Calculated properties

Crystal, Space group, Theory, Result
Cu₉Ag, "Cmmm, #65", r2SCAN, unscreened plasma energy of free electrons 8.78 eV; least unscreened plasma energy over polarisations 8.60 eV; plasmonic quality −ε1/ε2 at 633 nm 1.3; sunlight absorbed by an opaque piece 19 %; daylight through a 10 nm film 40 %; width of hyperbolic range 0.00 eV
Ti₄Ga₅Al, "P4/m, #83", r2SCAN, unscreened plasma energy of free electrons 3.52 eV; least unscreened plasma energy over polarisations 2.85 eV; lowest plasmon 16.19 eV; sunlight absorbed by an opaque piece 46 %; daylight through a 10 nm film 24 %; width of hyperbolic range 0.00 eV